ordered KNa₀.₅Rb₀.₅AgBi (space group Pm, no. 6) | LDA | mixing energy relative to K₃RbAg₂Bi₂ and Na₃RbAg₂Bi₂ in the Pm structure: 1.229 meV/atom